First-principles data

Calculations on the As1 Ga1 In2 N2(010) surface [Imm2] (5.6 Å film) with LDA yield a density of states N(E) averaged over approximately EF ± 0.2 eV of 0.197 states/eV per atom.
With PBE, we obtain for the O2 Rh1 S2 W1(010) surface [Cmmm] (12.0 Å film) a density of states N(E) averaged over approximately EF ± 0.2 eV of 0.649 states/eV per atom.
With PBE, we obtain for Cd1 N2 Si1 [R3m] a unit-cell edge length a of 3.167 Å and a length of lattice vector c of 17.30 Å.
Calculations on Al1 As6 Ga3 In2 [P31m] with GLLB-SC yield a calculated band gap of 0.48 eV.
Calculations on the Cd5 S2 Se2 Te1(100) surface [I-4m2] (4.3 Å film) with r2SCAN yield an electron affinity (EA) of 3.70 eV.
With PBEsol, we obtain for Co1 Li1 O1 Se1 [R3m] a volume per atom of 12.3 Å^3/atom.
Calculations on the (11-20) surface of In2CS [R3m] (7.7 Å film) with PBE yield a VBM depth below vacuum of 4.92 eV.
With PBE, we obtain for Al5Ga7C3 [P1] a volume per atom of 19.8 Å^3/atom.
Calculations on a (0001) film of TaCo3 (about 10 Å thick, with Ag for the outermost Co) with r2SCAN (remark: doubtful) yield a work function φ of 5.04 eV.
Calculations on Ni2 Pd1 Si4 Ti1 [Pm] with LAK (remark: doubtful: it includes the strain energy of another functional's geometry) yield an E_f of -0.21 eV per atom.
With HSE06@PBE, we obtain for Al1 As5 Ga7 P3 [Pm] a calculated band gap of 1.83 eV.
With PBE+D3(BJ), we obtain for a free-standing 2D crystal of 2H-niobium(IV) sulfide (3 layers) a density of states N(E) averaged over approximately EF ± 0.2 eV of 0.852 states/eV per atom.